Computed values

Compound & Space group & System & Method & Density of states within about 0.4 eV of the Fermi level [states/eV per atom] \\
\hline
La$_{12}$Zn$_{3}$Al & P4/mmm, #123 & - & HSE12+SOC & 0.939 \\
NiRuAl$_{3}$ & Cmmm, #65 & - & HSE12s+SOC & 0.350 \\
La$_{2}$BiTe & Cmme, #67 & - & r2SCAN+SOC & 0.518 \\
HfTiIr4Zn2 & P4/mmm & P4/mmm order with 100% unlike pairs & rev-vdW-DF2 & 0.248 \\